Calculated properties

According to G0W0@r²SCAN, calcite-type zinc(II) carbonate has a calculated excess of the least direct gap over the band gap by G0W0, before the exciton of 0.97 eV.
According to HSE06, monoclinic yttrium scandium aluminum oxide Y₂ScAlO₆ (space group No. 14) has a calculated least direct gap of 6.50 eV, a calculated band gap with spin-orbit coupling of 6.33 eV, a density of 5.15 g/cm³ and an energy above competing phases of 43 meV/atom.
According to LDA, orthorhombic Pt-In-Ga compound Pt₄In₃Ga (space group No. 25) has a density of 13.27 g/cm³, an energy above competing phases of 34 meV/atom and a states at Fermi level of 0.28 per eV per atom.
According to r2SCAN, triclinic Ag₁₁AlTcO₁₆P₃ (space group No. 1) has a formation energy of -1.22 eV per atom.
According to r²SCAN+rVV10, cubic magnesium telluride (space group No. 205) has a formation energy of -0.95 eV per atom. In experiments on MgTe (wurtzite, P63mc), the formation enthalpy is -209.2 kJ/mol, or -1.084 eV/atom (298 K).
According to r²SCAN+rVV10, monoclinic niobium palladium sulfide Nb₂PdS₆ (space group No. 12) has a volume of 19.4 Å³ per atom.
According to r²SCAN+rVV10, HfNb3Se2 (space group P4mm) has a shear modulus of 45 GPa and a Young's modulus of 112 GPa.
According to r2SCAN, monoclinic Ni-Pd-Au compound Ni₁₁Pd₆Au₄ (space group No. 12) (remark: the magnetic order is undecided) has a largest atomic moment of 0.91 μB, a magnetisation of 0.41 T, a size of the spin polarisation at Fermi level of 67 % and a lead of parallel spins over the best other order of 3 meV per magnetic atom.
At the HSE06+TS (on r²SCAN+rVV10's structures) level, MnCl2 (space group P-3m1) (scheme: MBD-FI, parts: layers) shows an exfoliation energy in HSE06+TS of 14.8 meV/Å².
At the r²SCAN+rVV10 level, monoclinic holmium erbium osmium boride HoErOs₂B₄ (space group No. 11) (remark: 4f moments left out) shows a magnetic moment of 0.00 μB per atom.
According to r²SCAN+U+rVV10, tetragonal titanium oxide sulfate (space group No. 85) has a bulk modulus of 72 GPa.
At the HSE06 level, Mg22Ti6O27 (space group R-3m) shows a calculated least direct gap of 0.41 eV.